Calculated properties

- Sc2OSe2 (C2/m): r²SCAN W_adh with Ag(001) (DFT, r²SCAN) 0.52 J/m^2, r²SCAN-calculated excess energy per unit area of the interface with Ag(001) 1.14 J/m^2, r2SCAN wetting ratio with Ag(001) 0.26